Calculated properties

Bi1 In1 O4 in P2/c, #13, (111) facet by r²SCAN => ionization energy 6.14 eV
Hf3 N8 Sc5 in R-3m, #166 by GGA-PBEsol => rigidity modulus 181 GPa, elastic modulus (E) 434 GPa
In3 Te4 in P-3m1, #164 by r²SCAN+rVV10 => atomic volume 35.5 Å3/atom
Ag1 Si1 Sm1 in P-62m, #189 by r²SCAN => crystallographic density D_x 7.57 g/cm^3, decomposition energy (negative if stable) -18 meV atom⁻¹, Fermi-level density of states 0.13 per eV per atom
Ga7AlO12 in P-1, interstitial Li by the study of a defect (r²SCAN, against HSE06's band edges) => defect formation energy (DFE) with E_F at the center of the band gap, under defect-favoring growth conditions 0.77 eV, ΔE_f of the interstitial (E_F at mid-gap, μ of the pure element) -1.57 eV
SrGa2O4 in Pnma by HSE => calculated VBM–CBM gap 4.64 eV; vs expt.: SrGa2O4 (phase not stated): optical gap = 4.7 eV (optical absorption)
Ac3 In1 Se6 in Cmc2₁, #36 by r²SCAN+rVV10 => crystallographic density D_x 6.45 g/cm^3, decomposition energy (negative if stable) 24 meV atom⁻¹, E_coh 4.99 eV atom⁻¹
As2 Te3 in P2₁/m, #11 by the study of doping limits (r²SCAN+rVV10, against HSE06's band edges) => n-type doping limit below the CBM 0.28 eV, p-type doping limit above the VBM -0.10 eV